Q: What does PBEsol ΔSCF on r²SCAN+rVV10 geometries give for a Ru atom (in C5H5Ru; bonded to 5 C, and to N of the surface) of the adsorbed product of the step RuCp2 → Ru(C5H5)* + C5H5* on clean (100)-oriented TiN surface (surface coverage 0.86 nm⁻²) (remark: its lab check passed, but had no case like this; its calibration, in a metal, may not carry over; the product may have lower forms; less sure for a transition metal in a compound)?
A: The core-level Ru 3d5/2 binding energy (from the Fermi level, calibrated to one measured line) is 279.50 eV.

Q: What does rev-vdW-DF2 give for HCl over Pt(111) partly covered by a (2×2) O adlayer of one-quarter monolayer in fcc threefold hollows (coverage 0.94 per nm², reacted: split into Cl (on Pt) and H (on O), 1 Cl-H bond opened) (remark: not checked against measurements; other products may be lower)?
A: The reactive adsorption energy from the gas (negative if exothermic) is -0.88 eV.

Task: estimate the HSE06 result for iron in an interstitial position in 4H-SiC (space group P6_3mc) (most stable configuration on the diffusion path) (remark: a rival form or path lies close; not checked against measurements).
Answer: relaxation volume (charge +2, Fermi level at the valence band top) 5.0 Å³ and relaxation volume (charge +2, Fermi level at the conduction band bottom) 5.7 Å³

Q: What does PBEsol give for Co_4 cluster on α-cristobalite SiO2(101) functionalized with F at 4.9 per nm² (most stable structure located, not reacted with the substrate) (remark: the same calculation in r2SCAN+rVV10 missed its lab check; rests on an intact structure that is metastable against reacting with the surface; a cluster changed between flat and heaped in this method; the flat form isn't level)?
A: The binding energy per atom against isolated adatoms (positive if bound) is 2.70 eV, the energy to detach one atom as an isolated adatom is 3.75 eV, the energy per atom relative to the bulk metal is 2.96 eV, the binding energy per atom against free atoms (positive if bound) is 2.86 eV and the energy to split into adsorbed clusters of 2 and 2 atoms is 3.53 eV.

Q: What does RPBE//rev-vdW-DF2 give for formation of cyclo[CCHCH2CH(O)CHCH]* and H* from cyclo[CH(O)CH2CHCHCHCH]* on the Ru(10-15) facet?
A: The activation barrier from the adsorbed reactant is 0.73 eV.

Q: What does PBEsol give for the band of the N-H stretch of weakly hydrogen-bonded NH bonded to two Si (one mode per cell) at the reacting site before the step N-H* + SiMe2(NMe2)2 → N-SiMe(NMe2)2* + CH4 on β-Si3N4(0001) with NH2 and NH coverages of 6.0 and 6.0 nm⁻² (cell area 1.5 nm²) (remark: not checked against measurements; rough, from few k-points)?
A: The infrared intensity (per cell, summed over both in-plane directions) is 420 km/mol.

Task: estimate the scalar-relativistic r²SCAN result for a single gas-phase pair of neutral O and As atoms (lowest state found, a positive value means As is the positive end of the dipole).
Answer: dipole moment (1 Å apart) -0.59 D, dipole moment (1.1 Å apart) -0.02 D, dipole moment (1.2 Å apart) 0.53 D, dipole moment (1.3 Å apart) 1.05 D and dipole moment (1.4 Å apart) 1.54 D

Q: What does HISS give for interstitial C near the interface of SiO2 on the polar faces of 4H-SiC (2.2 Å into the amorphous SiO2 from interface 2, the C face, (000-1), of 4H-SiC against SiO2, bonded to 2 O + 1 Si at charge +2, bonded to 1 O + 2 Si at charge -2, Fermi level at the VBM of 4H-SiC, against graphite) (remark: one site in one model; includes a wider rearrangement of the stack; not checked against measurements)?
A: The formation energy (charge +1) is 3.77 eV and the formation energy (charge 0) is 4.68 eV.

Task: estimate the ωB97M-V//ωB97X-D3(BJ) result for gaseous Ru(PH3) (name: (phosphine)ruthenium) (remark: a species has a lower, rearranged form).
Answer: change in the cation's energy on relaxing from the neutral's geometry -0.25 eV

Q: What does transition-state theory on ωB97M-V//r²SCAN+rVV10 give for the ligand transfer F* + BCl3 → Cl* + BFCl2, which hands Cl to a top Hf atom (originally bonded to 6 F) on glassy HfF4 (1.39 nm² surface cell) (remark: r2SCAN+rVV10 missed its lab check on barriers; a ligand has nearly transferred in the adsorbed state; a lower path may exist; much of the barrier may be the way back from a partly reacted state; one site of one small amorphous model)?
A: The log10 of the rate constant of crossing the barrier in s⁻¹ (from the adsorbed state, 150 °C) is 11.5, the log10 of the rate constant of crossing the barrier in s⁻¹ (from the adsorbed state, 250 °C) is 11.9 and the log10 of the rate constant of crossing the barrier in s⁻¹ (from the adsorbed state, 350 °C) is 12.1.

Task: estimate the HSE06-D3(BJ)//r²SCAN+rVV10 result for the reaction N-H* + Hf(NEtMe)4 → N-Hf(NEtMe)3* + HNEtMe (Hf(NEtMe)4 = tetrakis(ethylmethylamido)hafnium) on amorphous Si2N2O (1.7 NH2/nm², 3.4 OH/nm², 3.4 NH/nm²) (1.18 nm² supercell) (remark: not checked against measurements; its edge-sharing tetrahedra may be unusually reactive; one patch of a glass that a learned potential made; the slab has a lower form).
Answer: reaction energy (from the separated reactants to the separated products) -1.18 eV and reaction energy (from the separated reactants to the separated products, with the surface annealed) -1.39 eV

Q: What does LDA give for GaN (wurtzite), Ca content 4.17% and Ta content 2.08% of cation sites (zero stress, one Ga45Ca2TaN48 special quasirandom structure (SQS)) (remark: not checked against measurements)?
A: The lattice constant a is 3.182 Å and the lattice constant c is 5.166 Å.

Task: estimate the r²SCAN-D4/SMD//B3LYP-D4 with no outer waters and a literature proton hydration energy result for the aqueous half-reaction [Cu(SO4)(H2O)5] + e⁻ ⇌ [Cu(SO4)(H2O)3]⁻ + 2 H2O (ligand, in any protonation state: sulfate) (remark: the same calculation in ωB97M-V/SMD missed its lab check; the method's mean absolute error on like measurements is 0.26 V).
Answer: standard reduction potential vs SHE 0.00 V

Task: estimate the BEEF-vdW on rescaled rev-vdW-DF2 geometries result for Mg in place of one Si atom in the top plane of the Ni/Si-terminated NiSi(111) surface (axes b < a < c) (remark: the same calculation in rev-vdW-DF2 missed its lab check on pure metals).
Answer: substitution energy (Mg taken from solid Mg, Si returned to solid Si) -0.26 eV and segregation energy (from the like site 4.9 Å deep, negative if this site is favored) -0.82 eV

Task: estimate the harmonic transition-state theory on optB88-vdW//rev-vdW-DF2 result for the migration of the cyclo[C(CHCH3)CHCHCHCH] ligand from Ir(cyclo[C(CHCH3)CHCHCHCH])(cod)* onto the Ir(111) surface, leaving Ir(cod)* (cod: 1,5-cyclooctadiene) (remark: the same calculation in rev-vdW-DF2 missed its lab check on barriers).
Answer: log10 of the forward rate constant in s⁻¹ (200 °C) 10.2, log10 of the forward rate constant in s⁻¹ (300 °C) 10.8, log10 of the forward rate constant in s⁻¹ (400 °C) 11.2 and log10 of the backward rate constant in s⁻¹ (300 °C, per site at unit coverages) 5.3

Q: What does r²SCAN give for cleavage through a sheet of Ga on Cu sites in the (111) plane of Cu (space group Fm-3m) (Γ_Ga = 4.52 nm⁻² (1 per 4 primitive 2D cells), cell charge q = 0, cut between atomic planes spaced by 2.06 Å, post-cleavage state with Ga on the geometry-optimized surface)?
A: The work function (of the face with Ga) is 4.83 eV.